Task: estimate the HSE result for WRuSiGe3 [Cm].
Answer: electronic DOS in a window of about ±0.2 eV centered on the Fermi energy 0.285 states/eV per atom